Calculated properties

When Ti$_2$YRbO$_6$ in P4/mmm, No. 123 is calculated with r²SCAN, the B$_0$ is 85 GPa.

When the La$_8$Rb$_8$Cs$_{16}$H$_4$OF$_{42}$ (112) surface in P1, No. 1 is calculated with r²SCAN (remark: perhaps lowered by a distortion), the surface formation energy is 0.2 J m-2.